When thermal ALD of CoAl on Al/Co-terminated CoAl(110) from Co(EtCp)2, then Al(CH3)3 (doses: 10 Pa for 2 s then 100 Pa for 10 s, with 5 s purges) is calculated with a mean-field microkinetic model on RPBE//rev-vdW-DF2 (worse than guessing on published processes) (remark: this model missed its lab check; the model has no sink for the precursor's carbon, so any that stays limits growth; no growth of CoAl, with solid C favoured; that may be false, as this functional puts deposition too far uphill), the net Al growth per cycle (400 °C) is 0.00 atoms/nm² and the net Co growth per cycle (400 °C) is 0.00 atoms/nm². When a Mn-on-Si substitution in β-silicon nitride (charge -1, spin 2, about Cs symmetry, nucleus: N with 2 Si at 1.67 Å and 1 Mn at 1.93 Å, 1.93 Å from the atom with the most spin, mean of 2 alike) is calculated with HSE06 hybrid DFT, the net p spin on the atom (in its PAW sphere) is 0.025 electrons. We ran HSE06-D3(BJ)//r2SCAN+rVV10 on the reaction CH3(g) + H* → CH4(g) (abstraction by a radical) at a surface Si atom on H-Si(110) surface (1.25 nm² cell) (remark: not checked against measurements) and found that its adsorption energy before reaction (negative if bound) is -0.13 eV, its reaction energy (from the separated reactants to the separated products) is -1.31 eV, its reaction energy (from the separated reactants to the adsorbed products, before desorption) is -1.44 eV and its desorption energy of the gaseous product is 0.13 eV. When a complex of a F-on-O substitution and H at an interstitial site in rhombohedral LAO (in its lowest form at each charge) is calculated with r2SCAN meta-GGA (remark: rough, as the host's stress is far from linear; the pair may not be bound; not checked against measurements), the lowest principal value of the elastic dipole (positive if it expands the crystal) (charge +2, Fermi level at the valence band top) is 2.4 eV, the middle principal value of the elastic dipole (positive if it expands the crystal) (charge +2, Fermi level at the valence band top) is 4.3 eV and the highest principal value of the elastic dipole (positive if it expands the crystal) (charge +2, Fermi level at the valence band top) is 12.7 eV. We ran HSE06 hybrid DFT on a N-site vacancy in gallium nitride (charge +2, spin 1/2, about C3v symmetry, nucleus: N with 4 Ga at 1.89 to 1.98 Å, 1.89 Å from the atom with the most spin, mean of 6 alike) (remark: this charge is never the stable one) and found that its isotropic ¹⁴N hyperfine coupling a is 3.70 MHz, its axial ¹⁴N hyperfine coupling b (A∥ = a + 2b) is 1.29 MHz, its quadrupole coupling eQVzz/h of ¹⁴N is 0.61 MHz, its field-gradient asymmetry η is 0.58, its net spin on the atom (in its Voronoi cell) is 0.025 electrons and its net s spin on the atom (in its PAW sphere) is 0.002 electrons. When the reaction SiBr2I* → SiBr2* + I* on Si-terminated ZrSi2(021) (axes c < a < b) is calculated with rev-vdW-DF2 (remark: not checked against measurements), the reaction energy (each species adsorbed separately) is -0.89 eV. When gaseous EtCp (name: ethylcyclopentadienyl radical) is calculated with B2GP-PLYP-D3(BJ)//ωB97X-D3(BJ) (remark: not checked against measurements), the vertical ionization energy is 8.01 eV, the vertical electron affinity is 1.47 eV and the anion vertical detachment energy is 1.92 eV. We ran r2SCAN+rVV10 on an F atom (bonded to Mo; F-Mo 1.86 Å) of intact adsorbed MoF6 on bare Co(0001) slab (coverage 1.19 per nm²) (remark: at best metastable, as a reacted form is lower) and found that its height above the adsorbate-free surface's top heavy atom is 4.5 Å. We ran HSE06+rVV10 on r2SCAN+rVV10 geometries on single Hf atom on defective monolayer h-BN (divacancy, free-standing) (where it lands, in a periodic sheet of 70 atoms) and found that its highest filled level relative to the vacuum (on the atom's side) is -3.77 eV and its lowest empty level relative to the vacuum (on the atom's side) is -2.63 eV. We ran LAK on r2SCAN geometries on H-doped InGaZnO4 (R3m, 6.25% of O sites substituted, 3.1×10²¹ cm⁻³) (crystal with Ga and Zn in separate layers, periodic array of neutral dopants, site beside 1 Ga and 3 Zn, at the undoped r2SCAN lattice, no spin-orbit coupling) (remark: not checked against measurements; the Fermi level is uncertain) and found that its Fermi level above the conduction band edge is 1.415 eV. We ran harmonic transition-state theory on RPBE//rev-vdW-DF2 on the reaction Ti(CH3CH(CH2)CH3)Cl3* → Ti(CH3C(CH2)CH3)Cl3* + H* on Al-terminated γ-TiAl(110) (remark: further bonds break past the saddle) and found that its log10 of the forward rate constant in s⁻¹ (200 °C) is 6.0, its log10 of the forward rate constant in s⁻¹ (300 °C) is 7.3, its log10 of the forward rate constant in s⁻¹ (400 °C) is 8.2 and its log10 of the backward rate constant in s⁻¹ (300 °C, per site at unit coverages) is 10.6. When wurtzite AlN with In on 8.33% of the cation sites ((0001) film at -2% biaxial strain, one quasi-random Al44In4N48 cell) is calculated with r2SCAN meta-GGA (remark: not checked against measurements), the static permittivity perpendicular to c (at fixed strain) is 7.78 and the static permittivity along c (at fixed strain) is 9.16. When a complex of a N-on-C substitution and F at an interstitial site in 4H-silicon carbide (in its lowest form at each charge) is calculated with DD-r2SCAN (remark: the pair may not be bound; not checked against measurements), the lowest principal value of the elastic dipole (positive if it expands the crystal) (charge +2, Fermi level at the valence band top) is 5.4 eV, the middle principal value of the elastic dipole (positive if it expands the crystal) (charge +2, Fermi level at the valence band top) is 6.1 eV and the highest principal value of the elastic dipole (positive if it expands the crystal) (charge +2, Fermi level at the valence band top) is 18.8 eV. We ran r2SCAN meta-GGA on defect-free O site near the all-amorphous interface of HfO2 on In3GaZn2O8 (0.5 Å into the amorphous In3GaZn2O8 from interface 1, total charge +1, reaction: O-H → H on another O, sought towards the channel's middle) (remark: one path at one site in one model; not checked against measurements) and found that its reverse barrier is 0.61 eV. When scandium digermanide [Cmcm] (r2SCAN structure, axes c < a < b) is calculated with r2SCAN + Boltzmann transport with a constant relaxation time (remark: this method missed its lab check on Hall coefficients for a constant mean free path; a component's sign depends on the scattering that is assumed; so anisotropic that a polycrystal's value can lie far from the mean), the ordinary weak-field Hall coefficient at 295 K (negative if electron-like) (field along a) is 0.180 ×10⁻¹⁰ m³/C, the ordinary weak-field Hall coefficient at 295 K (negative if electron-like) (field along b) is -0.389 ×10⁻¹⁰ m³/C, the ordinary weak-field Hall coefficient at 295 K (negative if electron-like) (field along c) is 1.40 ×10⁻¹⁰ m³/C and the ordinary weak-field Hall coefficient at 295 K (negative if electron-like) (averaged over directions) is 0.398 ×10⁻¹⁰ m³/C. We ran r2SCAN meta-GGA on a complex of substitutional Al and O at an interstitial site in germanium (at the measured lattice, charge -1) (remark: such values missed their lab check; one k-point can split like atoms by about 0.3 eV) and found that its initial-state Ge 2p binding-energy shift from the perfect crystal (one atom 2.5 Å from the defect's centre, the lower in value of 2 sorts there) is -0.96 eV, its initial-state Ge 2p binding-energy shift from the perfect crystal (one atom 2.5 Å from the defect's centre, the higher in value of 2 sorts there) is -0.61 eV, its initial-state Ge 2p binding-energy shift from the perfect crystal (mean over 2 atoms 2.9 Å from the defect's centre) is -0.82 eV, its initial-state Ge 2p binding-energy shift from the perfect crystal (mean over 2 atoms 3.7 Å from the defect's centre, the lower in value of 2 sorts there) is -0.35 eV, its initial-state Ge 2p binding-energy shift from the perfect crystal (mean over 2 atoms 3.7 Å from the defect's centre, the higher in value of 2 sorts there) is -0.22 eV and its initial-state Ge 2p binding-energy shift from the perfect crystal (one atom 3.9 Å from the defect's centre) is -0.23 eV.